Si vacancy near the 4H-SiC/nitrided SiO2 interface, polar faces, 0.6 Å into the 4H-SiC from interface 1, the Si face, (0001), of 4H-SiC against nitrided SiO2, at a site bonded to 3 C + 1 N / r2SCAN (remark: one site in one model; the defect moves or rebonds away from this site; the same calculation in HSE06 missed its lab check) / Et − Ev (+2/+1), 4H-SiC 0.90 eV / Et − Ev (+1/0), 4H-SiC 1.45 eV / Et − Ev (0/-2), 4H-SiC 1.49 eV